Simulation summary

| crystal | system | method | remark | ²⁷Al Fermi contact coupling A_iso [MHz] | axial part b of the aluminum-27 hyperfine interaction (A∥ = A_iso + 2b) [MHz] |
|---|---|---|---|---|---|
| 2H-AlN | substitutional Se on the N site (Se_N), charge 0, spin 1/2, about Cs symmetry, nucleus: Al with 4 N at 1.86 to 1.90 Å, 4.96 Å from the atom with the most spin, mean of 2 alike | r2SCAN on HSE06 geometries | the isotropic part lacks core polarization | 41.6 | 1.53 |